Simulation summary

cubic AuCa2Sb [Fm-3m, cubic], point defect O_Sb, Δμ at the growth limit of lowest defect ΔHf | r²SCAN+rVV10 with HSE06 band edges | formation energy in the +1 charge state with the Fermi level at the valence band maximum 3.00 eV | formation energy in the 0 charge state with the Fermi level at the valence band maximum 2.67 eV | formation energy in the -1 charge state with the Fermi level at the valence band maximum 2.67 eV
DyAl3C3 [P63/mmc], Al vacancy, site 4f at 1/3 2/3 0.63, in the growth that favours it most | r²SCAN with HSE06 band edges (remark: By its imaginary polar vibration the perfect crystal would distort at 0 K, and these numbers are for the undistorted form) | formation energy in the -3 charge state with the Fermi level at the valence band maximum 5.13 eV
orthorhombic ordered Mg0.25Cd0.75O [Pmmm, orthorhombic], point defect Al_Mg | r²SCAN with HSE06 band edges (remark: further charges may be stable) | transition level ε(+/0) measured down from the CBM 0.00 eV
Heusler LuPd2In [Fm-3m], (100) surface, ending in 2 Pd over LuIn | r²SCAN | electron work function 4.53 eV